DFT results

r2SCAN-L gives Ta5Hf3 in P4/mmm a density of states N(E) averaged over approximately EF ± 0.2 eV of 1.452 states/eV per atom.